Al$_{3}$Ga$_{3}$S$_{6}$TeSe$_{2}$ (Cm, No. 8) by r2SCAN+rVV10 (remark: doubtful) -> average electron effective mass 0.28 m_e
Cs$_{2}$PbZn$_{2}$S$_{4}$ (C2/m, No. 12), (001) biaxial strain, ε$_{∥}$ = +1.6%, ε$_{⊥}$ = 0 by r2SCAN -> average electron effective mass 0.51 m_e
K2LiGaF6 (Fm-3m), at 5 GPa by PBEsol+D3(BJ) -> average electron effective mass 0.67 m_e
MgHg$_{2}$ZnTe$_{4}$ (P$\bar{4}$m2, No. 115) by MGGAC -> average electron effective mass 0.14 m_e